Simulation summary

- cleavage of SiH2Cl2* into SiHCl2* + H* on a TaSi2(10-12) slab terminated by Si and pre-covered by 7.9 CH3O per nm², surface cell area 1.53 nm²: r2SCAN+rVV10//rev-vdW-DF2 (remark: the same calculation in rev-vdW-DF2 missed its lab check on clean surfaces' barriers; the layer has a lower arrangement that the search missed; the surface itself rearranges; counts from the reactant's rearranged layer; the top may be too high, as its layer is in a higher form than the reactant's; the search may have missed a lower arrangement of the layer; may include a further rebuilding of the surface; the barrier may be too low, as DFT didn't follow the whole path; it binds differently on the clean surface) coverage-induced shift of the transition-state energy from its clean-surface value, both relative to the gas phase 1.20 eV
- c-[CCCH2CH2CH(O)CCHCH]* → CHCHCCH(O)CH2CH2CC* on Ir(100): rev-vdW-DF2 (remark: this method missed its lab check) Ea from the adsorbed reactant 0.76 eV
- transition state of the gas-phase silylation Pt(CH3)2(cod) + SiH2Cl2 → Pt(SiHCl2)(CH3)(cod) + CH4, singlet path, step 2 of 2; cod: 1,5-cyclooctadiene: ωB97X-D3(BJ) Pt–C distance (bond broken in the reaction) 2.26 Å, Mayer bond order of the Pt–C bond broken in the reaction 0.58, H–Si distance (bond broken in the reaction) 2.80 Å, Mayer bond order of the H–Si bond broken in the reaction 0.04, distance between the Pt and Si atoms that become bonded in the reaction 2.36 Å, Pt–Si Mayer BO (bond made in the reaction) 0.75
- silanol-terminated SiO2(101) in the α-cristobalite structure, αOH = 4.9 OH/nm² (single silanols only), reaction O-AlMeCl* + OH → O-AlMe(OH)* + Cl (ligand's substitution by a radical; following O-H* + AlMe2Cl → O-AlMeCl* + CH4; the grafted Al is bonded to one O and one OH of the surface), 1.63 nm² surface cell: RPBE//r2SCAN+rVV10 (remark: not checked against measurements) energy change on going from the separated reactants to the separated products -0.58 eV, reaction energy excluding product desorption (separated reactants to adsorbed products) -0.77 eV, desorption energy of the gaseous product 0.19 eV
- the gas-phase oxidative addition RhH(PF3)3 + CH4 → RhH2(CH3)(PF3)3: ωB97M-V//ωB97X-D3(BJ) (remark: this method missed its lab check on transition metals' reaction enthalpies) H(products) − H(reactants) at 298 K 44.8 kJ/mol, reaction free energy ΔG at 100 °C and 1 bar 99.2 kJ/mol, reaction free energy ΔG at 200 °C and 1 bar 113.8 kJ/mol, reaction free energy ΔG at 300 °C and 1 bar 128.1 kJ/mol, reaction free energy ΔG at 400 °C and 1 bar 142.3 kJ/mol
- Si vacancy near the interface between SiO2 and relaxed Si0.25Ge0.75(001), 8.0 Å from interface 1 on the Si0.25Ge0.75 side, at a site with 3 Ge and 1 Si nearest neighbours: HSE06 (remark: one site in one model; includes a wider rearrangement of the stack; not converged with the cell's size; this method missed its lab check) vertical trap level above EV of Si0.25Ge0.75, charge state -1 → -2 0.55 eV, reorganization energy in the final charge state, q = -1 → -2 0.19 eV, vertical trap level above EV of Si0.25Ge0.75, charge state -2 → -1 0.23 eV, reorganization energy in the final charge state, q = -2 → -1 0.13 eV, mass-weighted structural difference between the equilibrium geometries in charge states -1 and -2 2.9 amu^½ Å
- TiSi2 in Cmcm, Sn migration by the interstitial mechanism, axes a < c < b: r²SCAN QTAIM (Bader) net atomic charge of Sn at the saddle point -0.36 e, magnetic moment of Sn at the transition state 0 Bohr magnetons, relaxation volume at the saddle point 34.9 Å³, closest Sn-Si contact in the saddle-point configuration 2.49 Å, closest Sn-Ti contact in the saddle-point configuration 2.60 Å
- bare Co(0001), I atom (bonded to 3 Co of the surface) of reacted HI (split into I (on Co) and H (on Co)), coverage 1.19 per nm²: r2SCAN ΔSCF on r2SCAN+rVV10 geometries (remark: its lab check passed, but had no case like this; other products may be lower) I 3d5/2 binding energy (referenced to the Fermi level, calibrated to one measured line) 619.59 eV
- CH3CH2OH adsorbed on the Mo(110) surface with 2.3 preadsorbed Cp ligands per nm², surface cell area 1.75 nm²: rev-vdW-DF2 (remark: this method missed its lab check on clean surfaces) adsorbate binding energy (negative = attractive) -0.77 eV
- Al0.25Ga0.75N/GaN(0001) with the Al0.25Ga0.75N coherently strained to the substrate, N atom (bonded to 4 Ga at 1.91 to 1.97 Å; 2.4 Å from the defect's centre; 4.3 Å into the GaN from the interface at the Ga face (0001) of GaN) at interstitial H (charge -1; 2.9 Å into the GaN from the interface at the Ga face (0001) of GaN) in a stack: HSE06 ΔSCF (remark: atoms' shifts narrowly missed their lab check; one small model of the interface; the alloy is an ordered stand-in) XPS binding-energy shift of N 1s from the same atom's defect-free value -0.81 eV
- the reaction SiCl3N(C(CH3)(NCH3))(CH3)* → Me-amd* + SiCl3* on Co/Si-terminated CoSi2(110), Me-amd: N,N'-dimethylacetamidinate: harmonic transition-state theory on optB88-vdW//rev-vdW-DF2 (remark: the same calculation in rev-vdW-DF2 missed its lab check on barriers; a lower, chelated state may have been missed; the saddle is mainly another motion than the bond's breaking) log10 of the forward rate coefficient in s⁻¹ at 200 °C 3.8, log10 of the forward rate coefficient in s⁻¹ at 300 °C 5.0, log10 of the forward rate coefficient in s⁻¹ at 400 °C 5.9
- gaseous SnH(NH2)3, name: triamidohydridotin: binary-encounter-Bethe (BEB) theory on G0W0 levels//ωB97X-D3(BJ) (remark: this method missed its lab check) peak value of the total electron ionisation cross-section Q_ion 12.9 Å²
- cubic diamond (carbon), substitutional Fe (Fe_{C}), most stable geometry for each charge state: DD-r2SCAN relaxation volume ΔV_rel of the -1 charge state, Fermi energy at the valence band edge 8.7 Å³, relaxation volume ΔV_rel of the -1 charge state, Fermi energy at the conduction band edge 7.8 Å³, strain derivative of the defect formation energy, dE_f/dε, for biaxial tension in the (001) plane, q = -1, EF at the VBM -453 meV/%, lowest slope of formation energy vs. tensile strain among defect orientations, uniaxial stress along [110], charge -1, Fermi level at the valence band maximum -263 meV/%, formation energy change per unit tensile strain under [110] uniaxial stress, highest value over orientations, q = -1, EF at the valence band maximum -185 meV/%
- monoclinic HfO2 in P21/c, Al on Hf's site next to interstitial Cu, charge +3, spin 1/2, about C1 symmetry, nucleus: Cu with 5 O at 1.80 to 2.36 Å, 1 Al at 2.53 Å and 1 Hf at 2.68 Å, part of the defect, 3.24 Å from the atom with the most spin: DD-PBE0 on HSE06 geometries (remark: transition-metal guests' couplings missed their lab check) ⁶³Cu isotropic hyperfine constant -1.48 MHz, anisotropic part (A∥ − A_iso)/2 of the ⁶³Cu hyperfine interaction -1.67 MHz
- monoclinic zirconium dioxide in P2_1/c, Cl–Mg defect pair (Cl_{O}–Mg_{Zr}), charge -2, spin 1/2, on the O site with 3 Zr at a mean 2.09 Å, about C1 symmetry, nucleus: Zr with 6 O at 2.12 to 2.29 Å and 1 Cl at 2.48 Å, with the most spin: PBEsol on HSE06 geometries (remark: hardly checked against measurements for such a metal; much of the isotropic part may be the PAW potential's error; the isotropic part is numerically unsure by about 3 MHz; the orbital term is left out, and may be large; the isotropic part lacks core polarization) isotropic hyperfine parameter a for zirconium-91 36.6 MHz
- the reaction NH3* → NH2* + H* on Al-terminated NiAl(100): rev-vdW-DF2 (remark: this method missed its lab check) Ea from the adsorbed reactant 0.83 eV, Ea,app (from the gas-phase reactant) -0.47 eV
- hydroxylated α-Al2O3(1-102) surface with 4.1 terminal and 4.1 bridging OH groups per nm², band of the bend of OH bonded to three Al (the 3rd highest in wavenumber of 4 such; one mode per cell) at the reacting site after the step O-H* + HfCl4 → O-HfCl3* + HCl, cell area 1.2 nm²: r2SCAN+rVV10 (remark: such values missed their lab check in r2SCAN+rVV10; the product may have lower forms) ν̃_harm 945 cm-1, vibrational wavenumber in the harmonic approximation with hydrogen exchanged for deuterium 727 cm-1
- In2O3:H (Ia-3, [H] = 4.8×10²⁰ cm⁻³, 1.04% of O sites), neutral dopants in a periodic supercell, undoped r2SCAN lattice parameters, without SOC: TASK on r2SCAN geometries (remark: the same calculation in HSE06 missed its lab check) Burstein–Moss shift ΔEBM (undoped host, rigid bands, same electron concentration) 0.768 eV, optical effective mass m*_opt from rigidly filling the undoped host's conduction band with as many electrons 0.345 m₀, bare plasma energy for the same number of electrons in the rigid bands of the undoped host 1.38 eV
- cyclo[CCHCHCHCHCH]* + O* → cyclo[CCCHCHCHCH]* + OH* on Rh(100): optB88-vdW//rev-vdW-DF2 (remark: the same calculation in rev-vdW-DF2 missed its lab check) activation energy Ea (reference: reactants adsorbed separately) 0.93 eV
- bare W(110), Br atom (in Br2Ti; bonded to Ti, and to W of the surface; one of 2 alike) of reacted TiBr4 (split into Br2Ti (on W) and 2 × Br (on W)), coverage 0.88 per nm²: PBEsol ΔSCF on r2SCAN+rVV10 geometries (remark: not checked against measurements; other products may be lower) Br 3d5/2 binding energy shift relative to Br bonded to Ti in gas-phase TiBr4 (work function of the adsorbate-free surface added) -1.76 eV
- Ru(0001) (clean), band of the up-and-down vibration of H bonded to three Ru (mixed with the in-plane vibration of H bonded to three Ru; one mode per cell) at the reacting site before the step SiH3* → SiH2* + H* (earlier: SiH4 dissociates at its bond to H), cell area 1.0 nm²: r2SCAN+rVV10 (remark: such values missed their lab check in r2SCAN+rVV10; other bonds also changed, which the equation doesn't show) ν̃_harm 1305 cm-1, vibrational wavenumber in the harmonic approximation with hydrogen exchanged for deuterium 926 cm-1
- bare GaAs (110) substrate, Zr atom (bonded to 4 N, and to As of the surface) of intact adsorbed Zr(NMe2)4, at a coverage of 0.74/nm²: HSE06 ΔSCF on r2SCAN+rVV10 geometries (remark: its lab check passed, but had no case like this; its calibration, in a metal, may not carry over; less sure, as electrons probably drifted into a level that the hole pulls down; less sure for a transition metal in a compound) EB(Zr 3d5/2) (adsorbate-free surface E_vac = 0, calibrated to one experimental line) 185.89 eV
- OsAl in Pm-3m, Au migration by the vacancy mechanism, on Os's site, paired with a vacancy of Os: PBEsol on r2SCAN geometries (remark: not checked against measurements; an upper bound; activation energies built on it missed their lab check) activation energy for migration in three dimensions 3.24 eV, highest saddle-point energy for solute jumps, relative to the most stable solute–vacancy pair 2.28 eV
- cubic Al (aluminum) in Fm-3m, random distribution of Zn on the Al sublattice, N_defects/N_sites = 25.0/100: PBEsol mass density 3.85 g/cm^3, relative volume difference from the pristine crystal with the same number of sites (uncertain by 0.5 percentage points or more) -2.8 %